Within LDA, Cs2AuBi (Cmcm) is found to have a computed E_gap of 0.95 eV.